TASK on r2SCAN geometries gives V-substituted 3C-SiC (F-43m) at a doping level of 1.5×10²¹ atoms/cm³ (3.12% of Si lattice positions) (ordered neutral dopants, r2SCAN lattice parameters of the pristine host, site symmetry -42m, spin-orbit coupling neglected) (remark: not checked against measurements; another form is close in energy, and other methods may prefer it) a share of the conduction band edge on V of 9.3 % and a spin splitting of the conduction band edge (minority minus majority) of 0.047 eV.

RPBE on r2SCAN geometries predicts that Bi dissolved in Al (Fm-3m, #225) (remark: the same calculation in r2SCAN missed its lab check on differences between solutes) has an equilibrium activation energy of diffusion by vacancies, from its most stable site of 0.74 eV.

PBEsol on HSE06 geometries predicts that a complex of C incorporated on the O sublattice and W incorporated on the Hf sublattice in ordered Hf0.5Zr0.5O2 (Pc, #7) (polar orthorhombic phase, Hf and Zr in alternate (001) planes, charge +1, spin 1/2, on the O site with 2 Hf and 1 Zr at a mean 2.11 Å, about C1 symmetry, nucleus: Zr with 6 O at 2.03 to 2.26 Å and 1 C at 2.36 Å, 2.36 Å from the atom with the most spin) (remark: hardly checked against measurements for such a metal; this charge is never the stable one; the isotropic part is numerically unsure by about 3 MHz; the isotropic part lacks core polarization) has an isotropic ⁹¹Zr hyperfine coupling a of 2.51 MHz.

r²SCAN gives a freestanding 0.69 nm thick membrane with (100) surface orientation, made of NbAs (I41md, #109) (slab of 4 atomic layers, ordered O adlayer (2.4 atoms/nm²) on the top surface, 300 K, transport along [010]) (remark: not checked against measurements; a slightly lower magnetic state may exist) a ballistic conductance per width (Fermi level shifted by -0.2 eV) of 3.52 G₀/nm, a ballistic conductance per width (Fermi level shifted by -0.1 eV) of 2.95 G₀/nm, a ballistic conductance per width (Fermi level shifted by +0.1 eV) of 1.69 G₀/nm and a ballistic conductance per width (Fermi level shifted by +0.2 eV) of 1.99 G₀/nm.

HSE06 gives O_i near the amorphous SiO2/amorphous InGaZnO4 interface, model 2 (host a-SiO2, depth from interface 2: 1.9 Å, bonded neighbors: 1 O at q = +1, 1 In and 1 Si at q = -2) (remark: one site in one model; a metastable level; includes a wider rearrangement of the stack; the defect moves or rebonds away from this site; not converged with the cell's size; this method missed its lab check; includes rebonding) a vertical level above valence band of amorphous InGaZnO4 (charge -1 to -2) of 3.24 eV, a relaxation energy after the vertical transition (charge -1 to -2) of 2.12 eV and a mass-weighted displacement ΔQ between the charge states (-1/-2) of 11.1 amu^½ Å.

HSE06 on r2SCAN geometries predicts that a Zn atom (bonded to 3 O and 1 H; to 4 O without the defect; 1.71 Å from the defect) at interstitial H (charge -1; as H on metal; nearest metals Zn at 1.7 Å, Zn at 1.7 Å, Zn at 2.1 Å, In at 3.4 Å and Zn at 3.5 Å) in amorphous oxide of In and Zn in the atomic ratio 1:1 (remark: such values missed their lab check; a learned potential made the glass; usually not the lowest form at this charge; includes a lasting rearrangement of the glass) has a quadrupole coupling C_Q of ⁶⁷Zn of -25.2 MHz.

DD-PBE0 on HSE06 geometries predicts that N on O's site next to Na on Zn's site in wurtzite ZnO (P63mc) (charge +2, spin 1, about C1 symmetry) has a net spin on all the N atoms of 1.16 electrons, a net spin on all the Na atoms of 0.01 electrons, a net spin on all the O atoms of 0.71 electrons and a net spin on all the Zn atoms of 0.13 electrons.

r2SCAN+rVV10 on rescaled rev-vdW-DF2 geometries gives Ni substituting for one Ti atom 1.3 Å beneath the Si-terminated (021) surface of C49-TiSi2 (a < c < b, Ni relaxes to an off-lattice position) (remark: the same calculation in rev-vdW-DF2 missed its lab check on pure metals; the real surface would probably be partly covered by its own adatoms) a substitution energy (Ni taken from ferromagnetic solid Ni, Ti returned to solid Ti) of 2.11 eV and a segregation energy (from the like site 4.5 Å deep, negative if this site is favored) of -0.61 eV.

r2SCAN on HSE06 geometries gives a complex of B incorporated on the Si sublattice and C incorporated on the N sublattice in Si2N2O (Cmc21, #36) (charge -1, spin 1/2, about C1 symmetry, nucleus: Si with 1 O at 1.63 Å, 2 N at 1.72 to 1.75 Å and 1 C at 1.81 Å, 1.81 Å from the atom with the most spin) (remark: the isotropic part lacks core polarization) an isotropic ²⁹Si hyperfine coupling a of 43.0 MHz and an axial ²⁹Si hyperfine coupling b (A∥ = a + 2b) of -1.82 MHz.

PBEsol on HSE06 geometries gives a complex of C incorporated on the O sublattice and Li incorporated on the Ga sublattice in beta-Ga2O3 (charge +1, spin 1/2, on the Ga site with 6 O at a mean 2.00 Å and the O site with 4 Ga at a mean 2.01 Å, about Cs symmetry, nucleus: O with 3 Ga at 1.83 to 1.88 Å, 2.62 Å from the atom with the most spin) (remark: this charge is never the stable one) an isotropic ¹⁷O hyperfine coupling a of -28.5 MHz, an axial ¹⁷O hyperfine coupling b (A∥ = a + 2b) of -6.68 MHz, a quadrupole coupling eQVzz/h of ¹⁷O of 5.21 MHz and a net spin on the atom (in its Voronoi cell) of 0.041 electrons.

HSE06 gives interstitial Rh in GaN (charge +2, spin 1/2, about Cs symmetry, nucleus: Ga with 4 N at 1.92 to 1.96 Å, 3.88 Å from the atom with the most spin) (remark: the isotropic part lacks core polarization) an isotropic ⁶⁹Ga hyperfine coupling a of 29.2 MHz and an axial ⁶⁹Ga hyperfine coupling b (A∥ = a + 2b) of 4.07 MHz.

optB88-vdW//rev-vdW-DF2 gives the reaction IrF* → Ir* + F* on Ir(111) precovered with 3.9 N per nm² (1.03 nm² cell) (remark: this method puts whole depositions too far uphill) a reaction energy (each species adsorbed separately) of 1.00 eV.